According to transition-state theory on r2SCAN+rVV10, tetrakis(dimethylamido)hafnium adsorbed on a full inhibitor layer of (dimethylamino)dimethyl(3,3,3-trifluoropropyl)silane (bound by SiMe2(C2H4CF3)(NMe2) + H* → SiC5H10F3* + C2H7N; 1.7 per nm²) on amorphous HfO2 with 6.7 OH per nm² (1.19 nm² cell, gas at 10 Pa) (remark: not checked against measurements; one patch of a glass that a learned potential made; with estimated vibrations) has a log10 of the equilibrium fractional coverage by the intact molecule at 250 °C, ignoring reactions of -8.4.